DFT results

DD-RSH-CAM run on ZnTe (space group F-43m), N on Te's site finished: nearest-neighbour N–Zn distance, charge state -1 = 1.99 Å, off-center distance of the N dopant, charge state -1 = 0.00 Å